{"compound": "SbTe", "space_group": "P-3m1, trigonal", "system": "Bi at the Sb position (BiSb) (site 3 of 3), 4.17% Bi substitution", "method": "LDA", "computed electronic gap between occupied and empty levels [eV]": 0.000}